Computed values

DFT-r2SCAN run on MnGa3 (P42/mnm), (100) surface finished: work function = 4.17 eV
DFT-r2SCAN run on Fe6Co (R-3m), (11-26) surface finished: work function = 3.92 eV
DFT-r2SCAN run on ZrAl3-type MnPd3(112) slab finished: work function = 4.60 eV
DFT-r2SCAN run on CrB-type VB(131) slab finished: work function = 3.79 eV
DFT-r2SCAN run on magnesium platinum silicide (MgPt2Si2) (P21/m), (301) surface plane finished: work function = 4.72 eV
DFT-r2SCAN run on ErCoIn5 intermetallic (P4/mmm), (102) surface plane, NM calculation finished: work function = 4.09 eV
DFT-r2SCAN run on MgGa intermetallic (I41/a), (130) surface plane finished: work function = 3.74 eV
DFT-r2SCAN run on Hf3Nb2Ga3 intermetallic (P63/mcm), (21-30) surface plane finished: work function = 4.19 eV